{"formula": "Au3Fe3MoSnZn", "sg": "Immm, orthorhombic", "xc": "r²SCAN", "volume [A^3/atom]": 16.0}
{"formula": "BaSrAuN", "sg": "Cmcm", "xc": "r²SCAN+rVV10", "magnetic moment [Bohr magnetons per atom]": 0.00}
{"formula": "CoNa2NiO4 (10-1) surface", "sg": "C2/c, monoclinic", "xc": "r²SCAN", "surface energy per unit area [J/m²]": 0.72}
{"formula": "Ca2CuO6Ta (010) surface", "sg": "P2_1/c, monoclinic", "xc": "r²SCAN", "surface energy per unit area [J/m²]": 1.30}
{"formula": "NiO5Zr2", "sg": "P2_1/c, monoclinic", "xc": "r²SCAN+U", "calculated E_g [eV]": 3.04}
{"formula": "half-Heusler TiIrAs", "sg": "F-43m", "xc": "r²SCAN", "G-modulus [GPa]": 70, "elastic modulus [GPa]": 186}
{"formula": "CSnSr", "sg": "P2_1/m, monoclinic", "xc": "r²SCAN", "formation energy [eV per atom]": -0.52}
{"formula": "AlIn2", "sg": "P2_1/c, monoclinic", "xc": "r²SCAN", "magnetic moment [Bohr magnetons per atom]": 0.00}
{"formula": "CoMo2NiPt3", "sg": "P2_1/m, monoclinic", "xc": "r²SCAN", "remark": "the magnetic order is undecided", "max. atomic moment [Bohr magnetons]": 2.04, "saturation magnetisation μ_0M_s [T]": 0.00, "Fermi-level spin polarization magnitude [%]": 0.00, "energy change from FM to the most stable non-FM ordering [meV per magnetic atom]": -3}
{"formula": "AsSb", "sg": "C2/m, monoclinic", "case": "start: HSE06", "xc": "G0W0@HSE06 with spin-orbit coupling", "class margin from G₀W₀ quasiparticle energies [eV]": 0.08, "E_inv (G0W0, negative for inverted bands) [eV]": 0.08, "lasting inversion energy from one-shot GW [eV]": 0.08}
{"formula": "K14LaO20Si4Tc", "sg": "I-4, tetragonal", "xc": "r²SCAN", "formation energy [eV per atom]": -2.30}
{"formula": "Ca2SiO4", "sg": "C2/m", "xc": "r²SCAN", "magnetic moment [Bohr magnetons per atom]": 0.00}
{"formula": "Bi2TaTi", "sg": "P2_1/m, monoclinic", "xc": "r²SCAN+rVV10", "ρ_calc [g/cc]": 11.81, "E_hull (compound itself excluded from the hull) [meV/atom]": 196, "cohesive energy per atom [eV per atom]": 4.55, "density of states at the Fermi level [per eV per atom]": 0.48}
{"formula": "Co4Ge2MnTi (102) surface", "sg": "I4_1/amd, tetragonal", "xc": "r²SCAN", "surface energy per unit area [J/m²]": 2.12}
{"formula": "MnO5RhSe", "sg": "P2_12_12_1, orthorhombic", "xc": "r²SCAN+U+rVV10", "remark": "the magnetic order is undecided", "magnetic moment [Bohr magnetons per atom]": 0.50}
{"formula": "N3VW", "sg": "Fddd, orthorhombic", "xc": "r²SCAN", "formation energy [eV per atom]": -0.71}
{"formula": "Cr3OsO6F2", "sg": "P2", "xc": "r²SCAN+rVV10", "B_0 [GPa]": 210}
{"formula": "B3Ni", "sg": "Pm-3, cubic", "xc": "r²SCAN", "magnetic moment [Bohr magnetons per atom]": 0.00}
{"formula": "Se5Sn", "sg": "P-1, triclinic", "case": "spin polarization neglected", "xc": "r²SCAN+rVV10", "volume [A^3/atom]": 26.1}
{"formula": "Hf2N4Ti", "sg": "Pnma, orthorhombic", "xc": "r²SCAN", "formation energy [eV per atom]": -1.77}
{"formula": "CoNi3Al4", "sg": "Im-3m", "xc": "r²SCAN", "magnetic moment [Bohr magnetons per atom]": 0.19}
{"formula": "MgSc2Te4", "sg": "C2/m, monoclinic", "xc": "r²SCAN+rVV10", "volume [A^3/atom]": 28.8}
{"formula": "CoIrMnSi (110) surface", "sg": "F-43m, cubic", "xc": "r²SCAN+rVV10", "work function Φ [eV]": 4.79}
{"formula": "Ga2O6SiZn", "sg": "P2_1/c, monoclinic", "xc": "r²SCAN", "calculated lowest direct bandgap [eV]": 3.26}
{"formula": "Ga2S5SrZn", "sg": "P2_1, monoclinic", "xc": "r²SCAN", "ρ_calc [g/cc]": 3.55, "E_hull (compound itself excluded from the hull) [meV/atom]": 63, "cohesive energy per atom [eV per atom]": 3.86}
{"formula": "Al2O5Si", "sg": "C2/c, monoclinic", "xc": "HSE06", "Raman scattering efficiency of the strongest peak above 50 cm⁻¹ (HSE06) [10⁻⁹ per cm and steradian]": 3.3, "total Raman scattering efficiency above 50 cm⁻¹ (HSE06, LO modes excluded) [10⁻⁹ per cm and steradian]": 16.1, "strongest-peak-to-total Raman area ratio A_peak/A_total (HSE06) [%]": 21, "highest Γ-point phonon frequency without LO–TO splitting (HSE06) [1/cm]": 883}
{"formula": "AsFeNa", "sg": "P4/nmm, tetragonal", "xc": "r²SCAN", "ρ_calc [g/cc]": 4.51, "cohesive energy per atom [eV per atom]": 3.28}
{"formula": "orthorhombic antiperovskite Ba3OSi", "xc": "r²SCAN", "ρ_calc [g/cc]": 4.90, "E_hull (compound itself excluded from the hull) [meV/atom]": -28, "cohesive energy per atom [eV per atom]": 4.13}
{"formula": "AgInSe4Zn2", "sg": "I-42m, tetragonal", "xc": "HSE06", "calculated E_g [eV]": 1.53}
{"formula": "C4KMnSb", "sg": "Immm, orthorhombic", "xc": "r²SCAN", "magnetic moment [Bohr magnetons per atom]": 0.00}
{"formula": "B2WZr2", "sg": "P4/mbm, tetragonal", "xc": "r²SCAN", "ρ_calc [g/cc]": 9.35, "E_hull (compound itself excluded from the hull) [meV/atom]": 137, "cohesive energy per atom [eV per atom]": 6.89, "density of states at the Fermi level [per eV per atom]": 0.47}
{"formula": "AlBCoCrSe6", "sg": "C2/m, monoclinic", "xc": "r²SCAN+rVV10", "max. atomic moment [Bohr magnetons]": 2.86, "saturation magnetisation μ_0M_s [T]": 0.00, "Fermi-level spin polarization magnitude [%]": 0.00, "energy change from FM to the most stable non-FM ordering [meV per magnetic atom]": -6}